First-principles data

Formula; Space group; Method; n∞; Optical dielectric constant; Refractive index at a wavelength of 589 nm; Long-wavelength Δn; Optical anisotropy Δn (589 nm); Lowest photon energy with direct absorption coefficient α_dir ≥ 1 μm⁻¹ [eV]
Li4SmY3Te8; R-3m; r2SCAN+rVV10 shifted to the HSE06 gap; 2.76; 7.63; 3.16; 0.119; 0.242; 2.73